{"formula": "gaseous PCl2(NiPr2)⁻", "case": "doublet, anion of: dichloro(diisopropylamino)phosphine", "xc": "ωB97X-D3(BJ)", "Hirshfeld spin population on the diisopropylamido ligand": 0.12}